DFT results

Within r2SCAN, the Ni_Cu + H_i defect complex in copper (Fm-3m) (108-site cell, d$_{pair}$ = 1.64 Å, 4 host neighbors in common, CN(H–Cu) = 5) is found to have a shortest H-Cu distance of 1.84 Å.